DFT results

A15 V3Ir [#223], element: N by DFT-r2SCAN -> calculated Eg (N-filled) 0.00 eV
K3AlP2 [Ibam] by DFT-r2SCAN -> formation energy -0.6 eV/atom
ErRuSi [Pnma] by DFT-PBE -> volumetric mass density 9.29 g/cm³, energy relative to the most stable decomposition products -29 meV atom⁻¹, density of states at the Fermi level 0.77 per eV per atom
LaTeF [P63/mmc] by DFT-HSE06 -> cell volume per atom 24 Å3/atom
OsReO4 [#12] by DFT-r2SCAN -> net magnetization 0.0 μB per atom
BeNiF5 [#1] by r2SCAN+U -> maximum local moment m_max 1.68 μ_B, saturation magnetization 0.16 T, lowest energy among non-FM spin configurations, referenced to FM 0.0 meV per magnetic atom
BaAg3Al2 [P6/mmm] by DFT-r2SCAN -> formation energy -0.2 eV/atom
Sr2CrWO6 [#12] by r2SCAN+U -> maximum local moment m_max 2.34 μ_B, saturation magnetization 0.00 T, lowest energy among non-FM spin configurations, referenced to FM -18 meV per magnetic atom
CaPb(CO3)2 [#148] by DFT-HSE06 -> calculated minimum direct band gap 5.85 eV
TiOsP [#46] by DFT-PBE -> volumetric mass density 10.67 g/cm³, energy relative to the most stable decomposition products 18 meV atom⁻¹, cohesive energy of the solid 6.56 eV/atom, density of states at the Fermi level 0.49 per eV per atom
AgMn2FeSe4 [#121] by DFT-r2SCAN -> net magnetization 0.0 μB per atom
ScZr2Si3 [Cmcm] by DFT-PBE -> formation energy -0.9 eV/atom